Computed values

Within HSEsol, the (010) Mg3SeTe2 surface (Cc) (slab thickness = 20.0 Å) is found to have a calculated smallest valence-to-conduction band gap at the same k-point of 3.113 eV. Within HSE06, the (110) surface of SbPS4 (C2221) (5.4 Å film) is found to have a calculated smallest valence-to-conduction band gap at the same k-point of 3.295 eV. Within PBEsol+D3(BJ), the (010) BeZnTe2 surface (Cm) (slab thickness = 4.1 Å) is found to have a calculated smallest valence-to-conduction band gap at the same k-point of 2.845 eV. the (010) MgCd2Hg2Te5 surface (Imm2) (slab thickness = 9.2 Å) was studied in HSE06, where its calculated smallest valence-to-conduction band gap at the same k-point equals 1.815 eV.